{"compound": "SnGaSbS4", "space_group": "I-4m2, No. 119", "method": "GGA-PBEsol", "mean density of states in a window of roughly ±0.2 eV centred on E_F [states/eV per atom]": 0.238}
{"compound": "HfWCN", "space_group": "P3m1, No. 156", "system": "in the HfNbCN lattice", "method": "LAK", "mean density of states in a window of roughly ±0.2 eV centred on E_F [states/eV per atom]": 0.480, "mean magnitude of the group velocity on the Fermi surface [10⁵ m/s]": 4.220}
{"compound": "SnMoTe4", "space_group": "P-3m1", "method": "r2SCAN+rVV10", "mean density of states in a window of roughly ±0.2 eV centred on E_F [states/eV per atom]": 0.741}
{"compound": "Ba2TiVS6", "space_group": "P-3m1, No. 164", "system": "[11-20] axis strained uniaxially by +0.75%", "method": "GGA-PBEsol", "remark": "doubtful", "mean density of states in a window of roughly ±0.2 eV centred on E_F [states/eV per atom]": 0.336}
{"compound": "Pb5C4Ge", "space_group": "P3m1, No. 156", "method": "SCAN", "mean density of states in a window of roughly ±0.2 eV centred on E_F [states/eV per atom]": 0.209}
{"compound": "La2Rh2Cd", "space_group": "P4/mbm, No. 127", "method": "r²SCAN", "mean density of states in a window of roughly ±0.2 eV centred on E_F [states/eV per atom]": 0.633}
{"compound": "Li3Ag", "space_group": "Fm-3m, No. 225", "system": "+2.4% biaxial strain parallel to (001)", "method": "BLYP", "mean density of states in a window of roughly ±0.2 eV centred on E_F [states/eV per atom]": 0.371, "mean magnitude of the group velocity on the Fermi surface [10⁵ m/s]": 7.687, "strain energy E_s [meV/atom]": 1.012, "mean in-plane stress (negative in compression) [GPa]": 0.391}
{"compound": "MoOs2Al", "space_group": "Fm-3m, No. 225", "system": "in the MoFe2Al lattice", "method": "GGA-PBE", "mean density of states in a window of roughly ±0.2 eV centred on E_F [states/eV per atom]": 0.417, "mean magnitude of the group velocity on the Fermi surface [10⁵ m/s]": 4.702}
{"compound": "HfPdGe", "space_group": "P4/nmm, No. 129", "method": "r²SCAN", "mean density of states in a window of roughly ±0.2 eV centred on E_F [states/eV per atom]": 0.683}
{"compound": "Pt5PdGe2Si", "space_group": "Amm2, No. 38", "system": "[010] axis strained uniaxially by -1.5%", "method": "r²SCAN", "mean density of states in a window of roughly ±0.2 eV centred on E_F [states/eV per atom]": 0.215, "strain energy E_s [meV/atom]": 1.198, "tension-positive uniaxial stress [GPa]": -1.622}
{"compound": "MoP", "space_group": "P-6m2, No. 187", "system": "-1% biaxial strain parallel to (0001)", "method": "GGA-PBEsol", "mean density of states in a window of roughly ±0.2 eV centred on E_F [states/eV per atom]": 0.364, "mean magnitude of the group velocity on the Fermi surface [10⁵ m/s]": 6.576, "strain energy E_s [meV/atom]": 3.709, "mean in-plane stress (negative in compression) [GPa]": -4.116}
{"compound": "KBiRu2O6", "space_group": "Imm2, No. 44", "system": "[001] axis strained uniaxially by -3%", "method": "vdW-DF-C09", "mean density of states in a window of roughly ±0.2 eV centred on E_F [states/eV per atom]": 0.599, "spin polarisation near the Fermi level [%]": -13.27, "maximum spin magnetic moment on a single atom [μB]": 1.047}
{"compound": "PtAuSn8", "space_group": "C222, No. 21", "method": "GGA-PBE", "mean density of states in a window of roughly ±0.2 eV centred on E_F [states/eV per atom]": 0.417, "G_H [GPa]": 21.26, "aggregate Young's modulus Y (VRH) [GPa]": 56.41}
{"compound": "Lu6AuCd", "space_group": "Pm-3", "method": "GGA-PBE", "mean density of states in a window of roughly ±0.2 eV centred on E_F [states/eV per atom]": 1.222}
{"compound": "Ga2NP", "space_group": "P3m1", "method": "LDA", "mean density of states in a window of roughly ±0.2 eV centred on E_F [states/eV per atom]": 0.091}
{"compound": "CuSn4", "space_group": "Ccce", "system": "+3% biaxial strain in the (010) plane", "method": "r²SCAN", "remark": "doubtful", "mean density of states in a window of roughly ±0.2 eV centred on E_F [states/eV per atom]": 0.459, "strain energy E_s [meV/atom]": 14.62}